Computed values

| Crystal | Space group | System | Theory | Remark | Computed minimum direct energy gap [eV] |
|---|---|---|---|---|---|
| PbCdS$_2$ | #156 | - | PBE | - | 1.880 |
| GeBiSb$_3$S$_7$ | #156 | - | LDA (VWN) | - | 0.437 |
| Pb2HfTiO6 | P4/mmm | - | HSE06 | - | 3.597 |
| Ba3SiSe | P3m1 | on the lattice of Sr3SiSe | PBE | - | 0.415 |
| Sr$_2$HfGeO$_6$ | #225 | - | B3LYP | - | 6.835 |
| TiPtS$_4$ | #10 | - | HSE06 | - | 1.018 |
| Li2TaNbS6 | R3 | - | HSE06@PBE | - | 2.328 |
| LuYO$_3$ | #156 | - | GW (G₀W₀@PBE) | doubtful: the result may have an error that comes from the set-up or the analysis | 4.431 |